Within r2SCAN, Zn5SeS4 (I-4m2) is found to have a mean atomic volume of 20.2 Å3/atom.

Within vdW-DF-cx, Pt2In3 (P-3m1) is found to have a mean atomic volume of 19.9 Å3/atom.

AgCdF3 (R3c) was studied in r2SCAN+rVV10, where its mean atomic volume equals 14.5 Å3/atom.

Within r2SCAN+rVV10, BaSn3S4 (P21/c) is found to have a mean atomic volume of 26.7 Å3/atom.